Simulation summary

O/Ir(111) by r²SCAN (our DFT code, four layers) => adsorption energy of oxygen at a coverage of 1/4 ML -1.76 eV, change in surface work function upon adsorption of 1/4 ML 0.20 eV
Si-doped Ir Σ3(111) GB (substitution at the open site, 2-fold cell) by PET-MAD (a learned potential) => E_seg per defect -0.0761 eV, GB excess volume 0.964 Å
Rh Σ9(114) grain boundary by r²SCAN (our DFT code, on a learned potential's structure) => GB resistance-area product (RA) 0.4178 fΩ m²
C-decorated (10-13) grain boundary of Ru (interstitial site no. 3) by PET-MAD (a learned potential) => E_seg per defect -0.182 eV, GB excess volume 0.348 Å
(10-14) grain boundary of ruthenium by LDA (CP2K, unrelaxed, basis: double-ζ polarised) => GB resistance-area product (RA) 0.5927 fΩ m²
(10-15) grain boundary in ruthenium with interstitial fluorine at both site 1 and site 2 by PET-MAD (a learned potential) => E_seg per defect -2.49 eV, grain boundary energy (GBE) -0.703 J/m², GB excess volume 1.03 Å
B hopping along Si²⁺-B(for O)-Si⁴⁺ at a Si(001)/SiO2 interface, model B (across 32: Si-O-Si 168°) at +7.0% strain by PET-MAD (a learned potential) => total-energy change for the migration step -0.188 eV, E_m 1.25 eV
Σ5(210) grain boundary in Rh with P at interstitial site 1 and a vacancy at the loose site by r²SCAN => E_seg per defect -1.47 eV, GB excess volume 1.63 Å, GB resistance-area product (RA) 0.7518 fΩ m²
gallium substituted for silicon at site 3 (next to 2 Ge and 2 Si) in atomic plane 2 of wide sample 6 of an amorphous Ti0.50(Si,Ge)0.50 contact on Si0.5Ge0.5 by a tunnelling model on r²SCAN (VASP, relaxed) => log₁₀ of contact resistivity ρ_c in Ω-cm² -9.25
B migration along Ge–O–C (Ge on a Si²⁺ site, C on a Si³⁺ site) at the Si(001)/SiO2 interface under +2.0% strain (model B, across bridge 19, Si–O–Si angle 148°) by PET-MAD (a learned potential) => formation energy referenced to the atom in crystalline Si 1.47 eV, total-energy change for the migration step -0.867 eV
O-covered Nb(110) under a strain of +3% by PET-MAD (a learned potential) => adsorption energy of oxygen at a coverage of 1/4 ML -5.96 eV, oxygen adsorption energy for the coverage step from 1/4 to 1/2 ML -5.81 eV, incremental adsorption energy of O from 1/2 to 1 ML coverage -5.27 eV, O–surface stretching frequency at 1/4 ML 471 1/cm
Σ13(510) grain boundary in Cu (second structure) with C at interstitial site 1 and substitutional C at the loose site by PET-MAD (a learned potential) => E_seg per defect -0.391 eV, grain boundary energy (GBE) 0.653 J/m², GB excess volume 0.626 Å
Si(111)/SiO2 interface (model A) with Si hopping via O-Si⁴⁺-O around site 24 (θ(Si-O-Si) = 141°, 145°) by PET-MAD (a learned potential) => formation energy referenced to the atom in crystalline Si 4.03 eV, total-energy change for the migration step 0.275 eV
O_ads on Pt(111) (O2 dose 3 L, dosing temperature 350 K) by kinetic Monte Carlo on r²SCAN (our DFT code) => atomic oxygen coverage Θ 0.06 ML
Sn for Ge in plane 1 (site 4, with 2 Ti and 2 Si as neighbours) at a contact of amorphous Ti0.50(Si,Ge)0.50 on Si0.5Ge0.5, wide sample 5 by a tunnelling model on r²SCAN (our DFT code, on VASP's structure) => log₁₀ of contact resistivity ρ_c in Ω-cm² -8.86
O-covered Os(0001) under a strain of -1% by HSE06 (VASP, free layers: 2, layers: 4) => adsorption energy of oxygen at a coverage of 1/4 ML -2.60 eV, change in surface work function upon adsorption of 1/4 ML 0.04 eV